According to HSE06 on r2SCAN+rVV10 geometries, a free-standing (101) film of 4 cation layers cut from polar orthorhombic (Pmn21) HfO2 (indexed on a 3.4 × 5.1 × 3.8 Å cell, bare, faces named by its polarization as cut) (remark: not checked against measurements) has a parent bulk phase energy with the monoclinic (P21/c) bulk set to zero of 135.6 meV per cation. According to ωB97M-V//PBE0-D3(BJ), the gas-phase reaction Si(NEtMe)4 → SiH(NEtMe)3 + MeN=CHMe (remark: not checked against measurements) has a ΔH_rxn at 298 K of 152.8 kJ mol⁻¹, a reaction Gibbs free energy at 298 K and 1 bar of 91 kJ mol⁻¹, a reaction Gibbs free energy at 500 K and 1 bar of 48 kJ mol⁻¹ and a reaction Gibbs free energy at 700 K and 1 bar of 6 kJ mol⁻¹. At the PBE0-D3(BJ)//ωB97X-D3(BJ) level, the gas-phase dissociative ionization e⁻ + TiCl(OMe)2 → Ti(OMe)2 + Cl⁺ + 2 e⁻ (remark: not checked against measurements) shows a thermochemical reaction threshold ΔE(0 K) of 17.84 eV. According to ωB97M-V//ωB97X-D3(BJ), the dissociative (e,2e) reaction of gas-phase AlFBr leading to neutral AlF and the Br⁺ ion (remark: not checked against measurements) has a thermochemical reaction threshold ΔE(0 K) of 13.69 eV. At the DFT-r2SCAN level, F-43m 3C-SiC with 1.56% N occupancy of the C site (7.6×10²⁰ cm⁻³) (neutral dopants in a periodic supercell, undoped r2SCAN lattice parameters) (remark: not checked against measurements) shows a ⟨Δa/a⟩ expected on full cell relaxation of -0.076 %, a dopant lattice expansion coefficient β = (Δa/a)/N of -1.01 Å^3 and a calculated ΔE_g from dopant-induced strain only of -0.001 eV. At the RPBE//rev-vdW-DF2 level, the reaction Ru(C2H5)Cp(CO)* → Ru(C2H5)(Cp)* + CO* on Ru(10-15) (remark: this method puts whole depositions too far uphill) shows a Δ_rE for separately adsorbed species of 0.01 eV. According to B2GP-PLYP-D3(BJ)//ωB97X-D3(BJ), the gas-phase dissociative electron attachment e⁻ + WSF3 → WSF2 + F⁻ (remark: not checked against measurements) has a thermochemical reaction threshold ΔE(0 K) of 1.51 eV. According to HSE06 on r2SCAN geometries, an O atom (bonded to 1 In and 2 Ga; 3.47 Å from the defect) at an O vacancy (charge 0; the missing O was bonded to 1 In, 2 Ga and 1 Zn; nearest metals Ga at 1.6 Å, In at 1.7 Å, Ga at 2.1 Å, Zn at 2.5 Å and Zn at 3.6 Å) in amorphous In-Ga-Zn-O (In:Ga:Zn = 1:2:1) (remark: such values missed their lab check; a learned potential made the glass) has a ¹⁷O quadrupolar coupling constant C_Q of 6.82 MHz. According to RPBE, atomic Cl adsorbed on bare RuAl(110) (coverage 1.00 per nm²) (remark: the same calculation in r2SCAN+rVV10 missed its lab check) has a binding energy to the surface (negative if bound) of -3.17 eV and an adsorption energy using one-half the total energy of free Cl2 as the zero of -1.87 eV. According to harmonic transition-state theory on optB88-vdW//rev-vdW-DF2, AlBrI2_ads → AlI2_ads + Br_ads on aluminum-terminated Al3Ti(110) (remark: the same calculation in rev-vdW-DF2 missed its lab check on barriers) has a log₁₀ of the forward rate constant k_f (s⁻¹) at 200 °C of 11.6, a log₁₀ of the forward rate constant k_f (s⁻¹) at 300 °C of 11.8, a log₁₀ of the forward rate constant k_f (s⁻¹) at 400 °C of 11.9, a log10 of the backward rate constant in site⁻¹ s⁻¹ at 300 °C and unit coverages of 11.9 and a log10 of the reaction probability per incident gas molecule at 300 °C of 0.0. At the LC-ωPBE-D3(BJ)/SMD//B3LYP-D4 level, the aqueous cleavage of the Si-Si bond of Si(SiH3)(PH2)(OH)-SiH3 (a cluster model of silicon with phosphorus) by F⁻ (3 further explicit waters, etchant at 1 mol/L, associative path) (remark: this method missed its lab check) shows a ΔG‡(25 °C, largest rise from reactants or any earlier minimum) of 90.4 kJ mol⁻¹ and a decadic logarithm of the Eyring–Polanyi rate per bond in s⁻¹ at 25 °C with etchant at 1 mol dm⁻³ of -3.0. At the harmonic transition-state theory on RPBE//rev-vdW-DF2 level, O loss from MoOI3* to give MoI3* and O* on the Si-terminated (10-11) facet of hexagonal-phase MoSi2 (remark: the surface itself rearranges; the saddle has no imaginary mode on a rigid slab) shows a log₁₀ of the forward rate constant k_f (s⁻¹) at 200 °C of 8.0, a log₁₀ of the forward rate constant k_f (s⁻¹) at 300 °C of 8.8, a log₁₀ of the forward rate constant k_f (s⁻¹) at 400 °C of 9.4 and a log10 of the backward rate constant in site⁻¹ s⁻¹ at 300 °C and unit coverages of 5.9. At the scalar-relativistic Hartree-Fock level, an isolated pair of neutral S and Ca atoms (lowest electronic state found, relative to the separate atoms) (remark: not checked against measurements) shows an interaction energy ΔE_int at 0.45 Å of 1001.9 eV, an interaction energy ΔE_int at 0.5 Å of 754.7 eV, an interaction energy ΔE_int at 0.6 Å of 462.5 eV, an interaction energy ΔE_int at 0.7 Å of 304.6 eV, an interaction energy ΔE_int at 0.8 Å of 203.4 eV and an interaction energy ΔE_int at 0.9 Å of 133.3 eV. At the scalar-relativistic r2SCAN level, an isolated pair of neutral Cs atoms (lowest electronic state found, the interaction energy over the bare nuclei's repulsion) (remark: not checked against measurements) shows a screening function at an interatomic distance of 3.75 Å of 2.69e-06 and a screening function at an interatomic distance of 4 Å of -1.01e-05. According to r2SCAN+rVV10, the reaction H2O(g) → OH* + H* (dissociative adsorption) at two bonded surface atoms (bare Si and bare Si) on otherwise hydrogen-terminated Si(110) surface (surface supercell of 1.25 nm²) has a R(O-Si) in the transition-state geometry, new bond of 1.82 Å, a R(H-Si) in the transition-state geometry, new bond of 1.88 Å, a d(O–H) at the TS (bond cleaved) of 1.26 Å and a ν_i(TS), lower bound of 1306 cm^-1. According to ωB97M-V/C-PCM//B3LYP-D4, the ethylenediamine-assisted hydrolysis of the Si–Si bond in the silicon cluster model Si(SiH3)(OH)2-SiH3 in aqueous solution (plus 3 explicit H2O, etchant conc. 1 M, proceeding associatively on a path other than the lowest found) (remark: this method missed its lab check) has a ΔG‡(25 °C, largest rise from reactants or any earlier minimum) of 64.5 kJ mol⁻¹. At the PBEsol ΔSCF on r2SCAN+rVV10 geometries level, an O atom (in CO; bonded to C) of reacted tricarbonyl(1,3-cyclohexadiene)ruthenium (split into C8H8O2Ru (on Mo and O) and CO (on Mo)) on Mo(110), with half a layer of O in threefold hollows (2×1) (coverage 0.89 per nm²) (remark: its lab check passed, but had no case like this; other products may be lower) shows an O 1s core-level binding energy relative to E_F (calibrated against one experimental peak) of 531.34 eV. At the r2SCAN+rVV10 level, the reaction N-H* + GaEt3 → N-GaEt2* + C2H6 (first ligand exchange) on β-Si3N4(0001) substrate with reactive-site densities of 6.0 NH2/nm² and 6.0 NH/nm² (surface supercell of 1.50 nm²) shows a Bader charge of reacting N (TS) of -1.74 e, a Bader charge of reacting H (TS) of 0.36 e, a Bader charge of reacting Ga (TS) of 1.40 e and a Bader charge of reacting C (TS) of -0.38 e. According to PW6B95-D3(BJ)//ωB97X-D3(BJ), the conversion of Ir(acac)(CO) to Ir(C2H5)(acac)I(CO) by vapor-phase oxidative addition of CH3CH2I (acac: acetylacetonate) (remark: the same calculation in ωB97M-V missed its lab check on transition metals' reaction enthalpies) has a Δ_rH(298 K) of -231.3 kJ mol⁻¹. At the r2SCAN+SOC level, Hf2Ga (I4/mcm) (r2SCAN structure) shows a ballistic-limit conductance per cross-sectional area, current crossing the (001) plane of 0.758 ×10¹⁵ S/m², a ballistic-limit conductance per cross-sectional area, current crossing the (100) plane of 0.508 ×10¹⁵ S/m², a ballistic-limit conductance per cross-sectional area, current crossing the (110) plane of 0.502 ×10¹⁵ S/m², a ballistic-limit conductance per cross-sectional area, current crossing the (101) plane of 0.713 ×10¹⁵ S/m² and a ballistic-limit conductance per cross-sectional area, current crossing the (111) plane of 0.678 ×10¹⁵ S/m². At the DFT-HSE06 level, a Sb-on-Zn substitution (Sb_Zn) in ordered inverse spinel dizinc stannate (P4_122) (Wyckoff position 4c, coordinated by 4 O at an average distance of 1.99 Å) (remark: a further charge may be stable) shows a highest thermodynamically stable charge state of 3 e and a q_min (lowest stable charge state) of 0.00 e. At the DFT-PBEsol level, the band of the torsion of OH bonded to Si (the lower in wavenumber of 2 such; one mode per cell) at the reacting site after the step O-H* + SiPh(OMe)3 → O-SiPh(OMe)2* + MeOH on (101) surface of α-cristobalite SiO2 with 4.9 Q³ silanols/nm² (simulation cell of 1.6 nm²) (remark: not checked against measurements; the product may have lower forms; less sure, as it couples to atoms that were held) shows an out-of-plane IR intensity per cell of 17 km/mol. At the r2SCAN-D4//ωB97X-D3(BJ) level, the gas-phase dissociative ionization e⁻ + Ge(O)Me → GeO + CH3⁺ + 2 e⁻ (remark: not checked against measurements) shows a thermochemical reaction threshold ΔE(0 K) of 10.77 eV. At the HSE06 on r2SCAN geometries level, an In atom (bonded to 5 O; to 6 O without the defect; 3.03 Å from the defect) at an O vacancy (charge +2; the missing O was bonded to 4 In; nearest metals In at 1.9 Å, In at 2.3 Å, In at 2.6 Å, In at 2.8 Å and In at 3.0 Å) in amorphous In2O3 (remark: such values missed their lab check, which had only other elements; a learned potential made the glass) shows a ¹¹⁵In C_Q of 199 MHz.